tetragonal Sr₅AgZn₄ in P4/mmm, tetragonal, (101)-oriented surface, thickness t = 3.7 Å / HISS (remark: doubtful: it includes the strain energy of another functional's geometry) / γ_surf 0.66 J/m²
monoclinic CsK₃Au₂Sb₂ in Pm, monoclinic, neutral gold-on-cesium antisite (AuCs), supercell of 32 atoms / HSE / calculated max. energy gap near E_F 1.313 eV / calculated electronic gap between occupied and empty levels 1.313 eV
cubic Ta in Im-3m, cubic / r²SCAN / R(589 nm) 41.69 % / real part of the complex refractive index at 193 nm 1.315 [experiment: refractive index 2.05 (at 579 nm)]
orthorhombic Cd₃Hg₃SeTe₅ in Pmm2, orthorhombic, neutral mercury vacancy (VHg) (site 3 of 3), 24-atom host supercell, chemical potentials taken from the elemental phases / vdW-DF (remark: doubtful: it includes the strain energy of another functional's geometry) / defect formation enthalpy ΔH_f 0.84 eV